Within r²SCAN, Re5C2N2 (P6_3mc) (no spin) is found to have a density of 16.49 g/cm³, a cohesive energy of 6.93 eV/atom and a states at Fermi level of 0.228 per eV per atom.